DFT results

| crystal | system | functional | remark | BE(O 1s) relative to E_vac of the surface prior to adsorption (single-line experimental calibration) [eV] | O 1s chemical shift referenced to the substrate's own O 1s line [eV] |
|---|---|---|---|---|---|
| hydroxylated monoclinic ZrO2(001), with 7.5 bridging OH per nm² | surface O atom (bonded to 2 Zr, and to Hf of the adsorbate; 0.2 Å below the adsorbate-free surface's top heavy atom; O-Zr 2.05 to 2.13 Å, O-adsorbate Hf 2.04 Å; one of 2 alike) beside the adsorbed product of the step O-H* + O-Hf(C5H5)(NMe2)2* → (O)2Hf(C5H5)(NMe2)* + HNMe2 (earlier: HfCp(NMe2)3 binds at O-H and loses NMe2 as HNMe2), coverage 0.93 per nm² | PBEsol ΔSCF on r2SCAN+rVV10 geometries | its lab check passed, but had no case like this; the product may have lower forms | 534.95 | -0.18 |
| hydroxylated monoclinic HfO2(001), with 7.6 bridging OH per nm² | surface O atom (bonded to 2 Hf, and to Ta of the adsorbate; 0.1 Å below the adsorbate-free surface's top heavy atom) beside the adsorbed product of the step O-H* + Ta(NMe2)5 → O-Ta(NMe2)4* + HNMe2, coverage 0.95 per nm² | PBEsol ΔSCF on r2SCAN+rVV10 geometries | its lab check passed, but had no case like this; the product may have lower forms | 534.90 | -0.50 |